First-principles data

We ran DFT-PBE on CuSr₂CBr [P4/mmm] and found that its E_form is -0.50 eV atom⁻¹.
We ran r2SCAN+D3(BJ) on Ge₄SSe₇ [C2] (remark: doubtful: it includes the strain energy of another functional's geometry) and found that its E_form is -0.32 eV atom⁻¹.
We ran DFT-PBEsol on Ru₅Ni₃ [Im-3m] and found that its E_form is 0.39 eV atom⁻¹.
When MoHfS₄ [P-6m2] is calculated with optB88-vdW (remark: doubtful: it includes the strain energy of another functional's geometry), the E_form is -1.26 eV atom⁻¹.
When HfGe5N8 [R-3m] is calculated with DFT (LDA), the E_form is -0.49 eV atom⁻¹.
We ran PET-OMat-S (machine-learned potential) on PtPd₂GaAl₂ [Cmmm] and found that its E_form is -0.77 eV atom⁻¹.
We ran DFT-PBE on Fe₃Co₄Ni₂Ga₃ [P-3m1] and found that its E_form is -0.21 eV atom⁻¹.
When Mo3Co2Ni [Cmmm] is calculated with PET-OMat-S (machine-learned potential), the E_form is 0.02 eV atom⁻¹.